{"compound": "Sr₄Cd₃AgIn₄", "space_group": "Pm, monoclinic", "method": "r2SCAN meta-GGA", "mean distance from Ag to its 10 nearest neighbours [Å]": 3.306, "mean distance from Cd to its 10 nearest neighbours [Å]": 3.348}